crystal, symmetry, case, method, remark, formation energy E_f [eV]
KH2PO3S, Cm, "neutral H vacancy, 32-atom cell, from the pure elements", PBEsol, -, 2.44
In2GeSiO7, Cm, "neutral H interstitial, 33-atom cell, from the pure elements", PBE+D3(BJ), doubtful: it includes the strain energy of another functional's geometry, 0.44
Bi1 Sb1 Te3, -, "neutral Bi monovacancy (V_Bi) in a sheet, 20-atom cell, chemical potentials of the pure elements", revPBE+D3(BJ), doubtful: it includes the strain energy of another functional's geometry, 2.42
Al1 C2 Nb1 Ti2, "P3m1, no. 156", "neutral Nb antisite on the Ti site (Nb_Ti) (site 4 of 4), 48-atom cell, chemical potentials of the pure elements", r²SCAN, doubtful: it includes the strain energy of another functional's geometry, 0.55
TaSnS4, P2/m, "neutral S vacancy (next to 2 Sn and 1 Ta), 24-atom cell, from the pure elements", r²SCAN, doubtful: it includes the strain energy of another functional's geometry, 1.15
CoNiCu4, R-3m, "neutral Ni-on-Co antisite, 24-atom cell, from the pure elements", PBE, -, -0.70
As3 Ga4 P1, "Pmm2, no. 25", "neutral As monovacancy (V_As) (site 2 of 2), 32-atom cell, chemical potentials of the pure elements", PBE+D3(BJ), doubtful: it includes the strain energy of another functional's geometry, 3.20
dhcp aluminium, -, "neutral vacancy (V_Al) (site 1 of 2), 48-atom cell, chemical potentials of the pure elements", PBEsol, doubtful, 0.64
N3 Sc2 Y1, "C2/m, no. 12", "neutral Sc monovacancy (V_Sc) (site 1 of 2), 24-atom cell, chemical potentials of the pure elements", PET-OMat-S+D3(BJ) (machine-learned potential), -, 9.75
I6 Li1 Na1 O16, "P-4, no. 81", "neutral O monovacancy (V_O) (site 4 of 4), 24-atom cell, chemical potentials of the pure elements", PBEsol, doubtful: it includes the strain energy of another functional's geometry, 1.99
WC-type NbN, P-6m2, "neutral Nb vacancy, 36-atom cell, Nb-rich", LDA, -, 3.89
Mo2 S3 Se1, "P-3m1, no. 164", "neutral S antisite on the Se site (S_Se), 36-atom cell, chemical potentials of the pure elements", rev-vdW-DF2, doubtful: it includes the strain energy of another functional's geometry, -0.81
InGaZnO4 (indium gallium zinc oxide), "Imma, no. 74", "neutral O monovacancy (V_O) (next to 1 Ga, 2 In and 1 Zn), 28-atom cell, chemical potentials of the pure elements", PBEsol, -, 4.17
Al10 Cu1 Pt4, "I4/mmm, no. 139", "neutral Pt monovacancy (V_Pt) (site 1 of 2), 30-atom cell, chemical potentials of the pure elements", PBE, -, 3.69
C2 Ge2 Si3 Sn1, "P3m1, no. 156", "neutral Ge monovacancy (V_Ge) (site 1 of 2), 32-atom cell, chemical potentials of the pure elements", PBE, doubtful: it includes the strain energy of another functional's geometry, 0.51
Br1 Mo1 Te4, -, "neutral Te monovacancy (V_Te) (site 1 of 4) in a sheet, 36-atom cell, chemical potentials of the pure elements", PBEsol, -, 1.91
Ge1 Sb2 Se2 Te2, -, "neutral Se monovacancy (V_Se) (next to 3 Sb) in a sheet, 28-atom cell, chemical potentials of the pure elements", LDA, doubtful: it includes the strain energy of another functional's geometry, 1.86
luzonite-type In3GaAs4, P-43m, "neutral Ga-on-As antisite, 32-atom cell, from the pure elements", PBE, doubtful: it includes the strain energy of another functional's geometry, 1.98
Cd2 Hg1 S2 Se1, "P3m1, no. 156", "neutral Se monovacancy (V_Se), 24-atom supercell, +1.6% in-plane biaxial strain, (0001)-oriented in the ordered crystal's frame, pure-element reservoirs", PBE, -, 1.52
As2 Ca1 Pd2, "I4/mmm, no. 139", "neutral As antisite on the Ca site (As_Ca), 25-atom cell, chemical potentials of the pure elements", optB88-vdW, -, 3.74
Al5 As1 P4, "R3m, no. 160", "neutral Al monovacancy (V_Al) (site 3 of 5), 70-atom cell, chemical potentials of the pure elements", PBE+D3(BJ), doubtful: it includes the strain energy of another functional's geometry, 5.26
S5 Se3 W4, "P3m1, no. 156", "neutral Se monovacancy (V_Se) (site 3 of 3), 36-atom cell, chemical potentials of the pure elements", PBE+D3(BJ), -, 2.69
SiO2 (silicon(IV) oxide), "P-1, no. 2", "neutral O interstitial (O_i), O-rich limit, 36-atom supercell", LAK, doubtful: it includes the strain energy of another functional's geometry, 2.11
As3 Ga1 In2, "I-4m2, no. 119", "neutral Ga monovacancy (V_Ga), 30-atom cell, chemical potentials of the pure elements", MACE-MPA-0 (machine-learned potential), -, 1.99